Simulation summary

crystal; space group; theory; formation energy [eV per atom]
CuPS3; C222, orthorhombic; HSEsol; -0.30
Ru2ScSi2; Pbcm, orthorhombic; DFT (r2SCAN); -0.86